Calculated properties

TiIr3 (P63/mmc), Nb substituting for Ti, 1 in 6
functional: r2SCAN+SOC
DOS near E<sub>F</sub> (about ±0.4 eV): 0.755 states/eV per atom

Cu<sub>6</sub>Ba<sub>3</sub>SiGe<sub>2</sub> (No. 12)
functional: PBEsol+D3(BJ)
DOS near E<sub>F</sub> (about ±0.4 eV): 0.439 states/eV per atom

LiGaSi (F-43m)
functional: PET-OMat-S+D3(BJ) (machine-learned potential)
heat of formation: -0.20 eV/atom

AlIn<sub>2</sub>ScN<sub>4</sub> (No. 82)
functional: r²SCAN
conduction-band effective mass: 0.32 m₀